Task: estimate the rMGGAC result for ilmenite-type calcium metastannate (biaxial ε_∥ = +2%, (0001) plane) (remark: doubtful: the run may have ended in a false, metastable or unconverged electronic or spin state).
Answer: calculated direct gap E_g,dir 4.180 eV

Task: estimate the PBEsol result for Ca2Cu2SiGe in P-6m2 (remark: without LO-TO splitting).
Answer: ω_max(Γ) 302 cm^-1

Task: estimate the PBEsol result for HfSnGe2O8 in C2/m.
Answer: ΔH_f -2.12 eV/atom

Q: What does PBEsol give for NbSi4GeC4 in Cm?
A: The lowest ω_opt(Γ) (< 0 if imaginary) is 106.0 cm^-1.

Task: estimate the HSE06 result for ordered Si1.5Sn0.5C in Cm.
Answer: volume per atom 15.6 Å3/atom

Task: estimate the SCAN+rVV10 result for RhCu3 in Pmmm (remark: doubtful: it includes the strain energy of another functional's geometry).
Answer: ΔH_f 0.07 eV/atom

Task: estimate the evGW0@PBEsol result for BeCN2 in I-42d (at 3 GPa).
Answer: calculated band gap 6.98 eV

Task: estimate the r²SCAN result for LaZnGa in Ima2.
Answer: ρ(300 K) 71.4 micro-ohm cm

Task: estimate the rev-vdW-DF2 result for 4H-SnS2 in P63mc (+3.38% shear strain between [1-100] and [0001]).
Answer: E_strain 0.824 meV per atom and shear stress 0.338 GPa

Q: What does r²SCAN give for AlBNP in Pmm2 (under uniaxial strain of +1.2% in the [001] direction)?
A: The density of states within about 0.2 eV of the Fermi energy is 0.160 states/eV per atom, the mean Fermi velocity ⟨v_F⟩ is 8.514 10⁵ m/s, the direction-averaged Drude plasma frequency is 5.604 eV, the product of resistivity and electron mean free path, averaged over directions is 15.05 10⁻¹⁶ Ω m², the E_strain is 1.082 meV per atom and the applied uniaxial stress (σ > 0 for tension) is 2.448 GPa.

Q: What does PBEsol give for ZnHgGe2O6 in R3?
A: The Debye temperature from elastic constants is 523.4 K.

Task: estimate the HSE06 result for Ta2PtPd in Amm2 (lattice parameters set to Zr2PtPd values).
Answer: density of states within about 0.2 eV of the Fermi energy 0.815 states/eV per atom and mean Fermi velocity ⟨v_F⟩ 2.987 10⁵ m/s

Task: estimate the r²SCAN result for Rb2PtO2 in Immm.
Answer: average electron effective mass 1.68 m0

Q: What does BEEF-vdW give for Ag7Pt in Fm-3m?
A: The volume per atom is 18.1 Å3/atom.

Task: estimate the HSE06+BSE result for Al2WO6 in P-31m (biaxial ε_∥ = -3.6%, (0001) plane).
Answer: binding energy of the lowest Q = 0 exciton 1.119 eV, optical gap (lowest bright exciton) 3.496 eV and refractive index at 589 nm including excitonic effects 2.309

Task: estimate the PET-OMat-S (machine-learned potential) result for D03 Ta3W.
Answer: volume per atom 17.6 Å3/atom